DFT results

[r2SCAN on HSE06 geometries] wurtzite GaN in P63mc, interstitial H, charge 0, spin 1/2, about C3v symmetry, nucleus: N with 4 Ga at 1.94 to 1.95 Å, 5.18 Å from the atom with the most spin, mean of 3 alike (remark: this charge is never the stable one; in a test radical the isotropic part was over 25% off the all-electron value): isotropic part of the nitrogen-14 hyperfine tensor = 2.67 MHz, ¹⁴N dipolar HFCC A_dip (A∥ = A_iso + 2A_dip) = 0.37 MHz
[hybrid DFT (HSE06)] AlN, nitrogen–aluminum divacancy (V_N–V_Al), charge +1, spin 1/2, about C1 symmetry, nucleus: N with 4 Al at 1.88 to 1.90 Å, 2.91 Å from the atom with the most spin, the lower in isotropic coupling's size of 2 such: isotropic part of the nitrogen-14 hyperfine tensor = 3.48 MHz, ¹⁴N dipolar HFCC A_dip (A∥ = A_iso + 2A_dip) = 1.82 MHz, ¹⁴N quadrupole coupling constant e²qQ/h = -0.09 MHz, Voronoi spin population of the atom = 0.030 electrons, spin-up minus spin-down s occupation in the atom's PAW sphere = 0.002 electrons, spin-up minus spin-down p occupation in the atom's PAW sphere = 0.022 electrons
[DD-PBE0 on HSE06 geometries] β-Si₃N₄, titanium at an interstitial site, charge +1, spin 3/2, about S6 symmetry, nucleus: N with 3 Si at 1.73 to 1.74 Å, 3.28 Å from the atom with the most spin, mean of 6 alike: isotropic part of the nitrogen-14 hyperfine tensor = 1.74 MHz, ¹⁴N dipolar HFCC A_dip (A∥ = A_iso + 2A_dip) = 0.33 MHz, ¹⁴N quadrupole coupling constant e²qQ/h = -2.32 MHz, Voronoi spin population of the atom = 0.027 electrons
[DD-PBE0 on HSE06 geometries] baddeleyite-type HfO₂, nitrogen-nitrogen pair (N_O–N_O), charge +2, spin 1, on the O site with 3 Hf at a mean 2.08 Å and the O site with 3 Hf at a mean 2.08 Å, about C1 symmetry, nucleus: N with 1 N at 1.27 Å and 2 Hf at 2.22 to 2.26 Å, part of the defect and with the most spin: isotropic part of the nitrogen-14 hyperfine tensor = 12.8 MHz, ¹⁴N dipolar HFCC A_dip (A∥ = A_iso + 2A_dip) = -11.5 MHz, Voronoi spin population of the atom = 0.858 electrons